Computed values

r²SCAN+rVV10 predicts that the (100) surface of Pb2SnSe3 [I4/mmm] (6.4 Å film) has a work function Φ of 4.23 eV.
PBEsol gives a CoNi2Si6(100) slab [I4/mmm, #139] (5.7 Å film) a work function Φ of 5.00 eV.
PBE gives a Ni3Cd2Sn2(110) slab [C2/m, #12] (7.7 Å film) a work function Φ of 4.21 eV.
PBEsol predicts that the (110) surface of CuTe [Fm-3m] (9.5 Å film) has a work function Φ of 4.67 eV.
PW91 predicts that a two-dimensional crystal of MoReS4 has a work function Φ of 4.57 eV.
PBE predicts that a SrRu2As2(100) slab [I4/mmm, #139] (8.3 Å film) has a work function Φ of 3.65 eV.
PBEsol gives a RuCuAl4(11-20) slab [R-3m, #166] (6.1 Å film) a work function Φ of 4.41 eV.
AM05 predicts that a Li3Ag(110) slab [Fm-3m, #225] (9.1 Å film) has a work function Φ of 2.73 eV.
PBE predicts that a V2CSi(11-20) slab [R-3m, #166] (4.3 Å film) has a work function Φ of 3.99 eV.
PBEsol predicts that a FePd(11-20) slab [R-3m, #166] (5.4 Å film) has a work function Φ of 4.53 eV.
revPBE predicts that a rock-salt TiN(110) slab (8.9 Å film) has a work function Φ of 2.63 eV. Experiment gives TiN (Fm-3m) a work function of 3.75 eV.
PBE gives a B2 FeRh(110) slab [Pm-3m, #221] (6.4 Å film) a work function Φ of 4.81 eV.
PBEsol predicts that a BaLu2Zr(11-20) slab [P-6m2, #187] (5.2 Å film) has a work function Φ of 2.60 eV.
optB86b-vdW gives a Hf4NiP(101) slab [P4/mcc, #124] (8.0 Å film) a work function Φ of 3.79 eV.
LDA gives a two-dimensional crystal of ordered TiSnS3.5Se0.5 [Cm, #8] (2 layers) a work function Φ of 6.37 eV.
PBEsol predicts that an InPb4Te5(100) slab [I4/mmm, #139] (9.0 Å film) has a work function Φ of 4.06 eV.
PBE+D4 gives a (010) film of MgAl5 (about 7 Å thick ({110} on the underlying cubic axes)) a work function Φ of 3.90 eV.
PBEsol predicts that a HfCo2Si(110) slab [P4/mmm, #123] (7.9 Å film) has a work function Φ of 4.01 eV.
PBEsol predicts that an ordered W0.5Mo0.5Si2(100) slab [C2/m, #12] (7.9 Å film) has a work function Φ of 4.52 eV.
PBEsol gives a half-Heusler YPtSb(110) slab (11.5 Å film) a work function Φ of 3.67 eV.
PBEsol predicts that a CoAuSi2(100) slab [Pmn21, #31] (5.2 Å film) has a work function Φ of 4.65 eV.
revPBE predicts that a trigonal Te(10-11) slab (14.8 Å film) has a work function Φ of 5.08 eV. When Te (P3121) is measured, the work function is 4.7 eV (contact potential).
PBE predicts that a TaNb2CN2(010) slab [Imm2, #44] (6.6 Å film) has a work function Φ of 2.82 eV.
PBEsol predicts that a Zr2InC MAX phase(10-10) slab (14.4 Å film) has a work function Φ of 3.50 eV.
PBEsol predicts that a thin (001)-oriented layer of TiSi2 (about 7 Å thick, with Ni for the outermost Si) has a work function Φ of 4.00 eV.
r2SCAN predicts that the (101) surface of RuNiSi4 [P4/mmm] (9.6 Å film) has a work function Φ of 5.14 eV.
PBE gives a (010) film of Ba2AlAs (about 8 Å thick (on the ordered crystal's own axes)) a work function Φ of 2.90 eV.
PBE predicts that a ZrTaN2(11-20) slab [P-6m2, #187] (7.7 Å film) has a work function Φ of 3.91 eV.
r2SCAN gives a MoSi2-type AlAu2(001) slab [I4/mmm, #139] (13.1 Å film) a work function Φ of 4.79 eV.
PBEsol predicts that a sheet of ReSSe [P-3m1] (3 layers) (remark: doubtful) has a work function Φ of 3.92 eV.
LDA gives the (0001) surface of Pt2Bi3Sb [R-3] (11.9 Å film) a work function Φ of 4.25 eV.
PBEsol gives the (100) surface of RuNiGe2 [Pmn21] (7.9 Å film) a work function Φ of 4.64 eV.